Calculated properties

cleavage of SiH2Cl2* into SiH2Cl* and Cl* on CoSi(100) with Co/Si termination and 1.9 preadsorbed EtCp per nm² (lateral cell area: 1.56 nm²) was studied in harmonic transition-state theory on optB88-vdW//rev-vdW-DF2 (remark: the same calculation in rev-vdW-DF2 missed its lab check on clean surfaces' barriers; it may split as it lands; the barrier may be too high, as the path starts above the reactants' lowest state), where its log10 of the forward rate constant in s⁻¹ (200 °C) equals 5.6, its log10 of the forward rate constant in s⁻¹ (300 °C) equals 6.9 and its log10 of the forward rate constant in s⁻¹ (400 °C) equals 7.7.

the reaction MoHCp(CO)3* → MoH(CO)3* + (Cp)* on Mo(110) precovered with 9.1 CO per nm² (lateral cell area: 1.75 nm²) was studied in harmonic transition-state theory on RPBE//rev-vdW-DF2 (remark: only an estimate, as no saddle converged; may be too fast, as any rise to the separated fragments isn't counted), where its log10 of the forward rate constant in s⁻¹ (200 °C) equals -28.0, its log10 of the forward rate constant in s⁻¹ (300 °C) equals -20.3, its log10 of the forward rate constant in s⁻¹ (400 °C) equals -14.8 and its log10 of the reaction probability per collision from the gas (300 °C, if the layer doesn't block it) equals -36.5.

the reaction NiCp(NO)* → Ni(NO)* + (Cp)* on Si-terminated NiSi2(111) precovered with 2.6 N(CH3)2 per nm² (lateral cell area: 1.15 nm²) was studied in harmonic transition-state theory on optB88-vdW//rev-vdW-DF2 (remark: the same calculation in rev-vdW-DF2 missed its lab check on clean surfaces' barriers; may be too fast, as any rise to the separated fragments isn't counted), where its log10 of the forward rate constant in s⁻¹ (200 °C) equals 8.5, its log10 of the forward rate constant in s⁻¹ (300 °C) equals 9.2, its log10 of the forward rate constant in s⁻¹ (400 °C) equals 9.8 and its log10 of the reaction probability per collision from the gas (300 °C, if the layer doesn't block it) equals 0.0.

Within harmonic transition-state theory on r2SCAN+rVV10//rev-vdW-DF2, the reaction H2* → 2 H* on Rh(211) precovered with 2.2 (Cp) per nm² (1.78 nm² cell) (remark: the same calculation in rev-vdW-DF2 missed its lab check on clean surfaces' barriers; the layer rearranges into a higher form than its reference, and a lower one may exist; it may split as it lands; the slab's lower magnetic state isn't used) is found to have a log10 of the forward rate constant in s⁻¹ (200 °C) of 13.0, a log10 of the forward rate constant in s⁻¹ (300 °C) of 13.1 and a log10 of the forward rate constant in s⁻¹ (400 °C) of 13.1.